Simulation summary

Crystal	Space group	System	Method	Remark	Result
NiSi	Pnma	site-exchange disorder, degree of long-range order η = 0.90, 1 for perfect order, 0 for a random alloy	LDA on PBEsol geometries	-	electronic density of states at the Fermi energy, N(E_F) 0.31 states/(eV atom); ΔE per atom with respect to the ideal crystal 0.095 eV per atom
amorphous In-Ga-Zn-O (In:Ga:Zn = 5:1:6)	-	Zn atom (bonded to 4 O; 3.39 Å from the defect) at an O vacancy holding one H (charge +1; as H on metal; the missing O was bonded to 3 In; nearest metals In at 2.1 Å, In at 2.3 Å, In at 2.6 Å, In at 2.9 Å and In at 3.3 Å)	HSE06 on r2SCAN geometries	such values missed their lab check; a learned potential made the glass	⁶⁷Zn quadrupolar coupling constant C_Q 25.3 MHz
hydroxylated m-HfO2(-111) with 2.3 terminal and 2.3 bridging OH groups per nm²	-	reaction OH* + aniline → NHPh* + H2O (surface group's replacement), surface cell area 1.31 nm²	RPBE//r2SCAN+rVV10	not checked against measurements	reactant adsorption energy (negative if bound) -0.39 eV; overall reaction energy, from separated reactants to separated products 0.74 eV; reaction energy from separated reactants to separated products, best site found 1.00 eV; energy of reaction from isolated reactants to adsorbed products, before any product desorbs 0.27 eV; product desorption energy 0.47 eV
gas-phase reaction Ge(OEt)2 → GeH(OEt) + MeCHO	-	-	ωB97M(2)//ωB97M-V	not checked against measurements; the saddle lies below the separated products	enthalpy of activation, ΔH‡, at T = 298 K for one step 150.5 kJ mol⁻¹
two-atom system of uncharged Sc and Sb in free space	-	lowest state found, impact parameter b = 0, vs. E_cm	scalar-relativistic PBE0	not checked against measurements	closest-approach distance at 1 eV 2.010 Å; closest-approach distance at 3 eV 1.907 Å; closest-approach distance at 10 eV 1.702 Å; closest-approach distance at 30 eV 1.439 Å; closest-approach distance at 100 eV 1.134 Å; closest-approach distance at 300 eV 0.855 Å
an isolated pair of neutral C and Au atoms	-	lowest electronic state found, head-on collision, by centre-of-mass energy	scalar-relativistic Hartree-Fock	not checked against measurements	closest-approach distance at 3000 eV 0.3009 Å
the reaction CCCC* → 2 C2* on Si-terminated NbSi2(10-12)	-	-	rev-vdW-DF2	not checked against measurements	ΔE_rxn (species adsorbed separately) 0.98 eV
c-BN	-	tungsten substitutional on boron, q = +1, 2S = 2, no scattering by free electrons or holes	HSE06 (partly with r2SCAN force constants) + T-matrix and Boltzmann transport	the same calculation in r2SCAN missed its lab check on dopants that give free carriers; the defect's scattering is probably a little low; leaves out scattering by the defect's spin or reorientation; from a small supercell, whose images affect the defect strongly	threshold defect concentration (10% decrease in lattice thermal conductivity κ_lat, 300 K) 2.6e+18 per cm³; threshold defect concentration (50% decrease in lattice thermal conductivity κ_lat, 300 K) 4.3e+19 per cm³
gas-phase ion-pair formation e⁻ + ZnH(OiPr) → Zn(OiPr)⁺ + H⁻ + e⁻	-	-	ωB97M-V//ωB97X-D3(BJ)	not checked against measurements	reaction threshold energy from thermochemistry at 0 K 10.77 eV
elementary step Ti(N(CH3)2)2Cl2* + Al(CH3)2* → Ti(N(CH3)2)2Cl* + Al(CH3)2Cl* over the Al-terminated (110) surface of γ-TiAl	-	-	harmonic transition-state theory on r2SCAN+rVV10//rev-vdW-DF2	the same calculation in rev-vdW-DF2 missed its lab check on barriers; the slab's lower magnetic state isn't used	log10(k_f/s⁻¹) at 200 °C, per site at unit coverages 6.6; log10(k_f/s⁻¹) at 300 °C, per site at unit coverages 7.5; log10(k_f/s⁻¹) at 400 °C, per site at unit coverages 8.1; log10 of the reverse rate constant in s⁻¹ at 300 °C, per site at unit coverages 4.9
CSL Σ3 asymmetric tilt grain boundary (77-5)/(-1 -1 11), common axis [1-10], in fcc iridium	-	-	RPBE	the same calculation in r2SCAN missed its lab check	E_GB 1.348 J/m2
amorphous Al2O3 with 7.2 F per nm²	-	surface O atom (bonded to 2 Al, and to O of the adsorbate; 2.0 Å below the adsorbate-free surface's top heavy atom) beside adsorbed atomic O, coverage 0.90 per nm²	r2SCAN ΔSCF on r2SCAN+rVV10 geometries	its lab check passed, but had no case like this; one small patch, and a learned potential made the glass; the surface is metastable, as it has a lower form; a bond of the surface opens	O 1s binding energy (referenced to the vacuum level of the adsorbate-free surface, calibrated to one measured line) 539.63 eV; O 1s chemical shift referenced to the substrate's own O 1s line 1.91 eV; initial-state term of ΔE_B(O 1s) relative to the substrate line 1.78 eV; O 1s XPS shift due to final-state effects, measured from the substrate's own peak 0.13 eV